{"formula": "Cl2 Cu3 H6 Mg1 O6", "sg": "P-3m1", "case": "neutral chlorine self-interstitial, 36-atom cell, from the pure elements", "xc": "GGA-PBEsol", "energy of formation [eV]": 0.3}
{"formula": "Sb2 Se1", "sg": "P-3m1", "case": "neutral selenium self-interstitial, 36-atom cell, Se-rich", "xc": "rVV10", "energy of formation [eV]": 1.6}